Simulation summary

C on O's site with added H near the interface of amorphous Al2O3 on bixbyite In2O3(001), 0.4 Å into the amorphous Al2O3 from interface 1
functional: HSE06
remark: one site in one model; a metastable level; the passivant doesn't stay bonded at the defect; includes a wider rearrangement of the stack; an unsure charge correction; its depth differs with its charge; this method missed its lab check
transition level above valence band of bixbyite In2O3 (+6/+5): 0.76 eV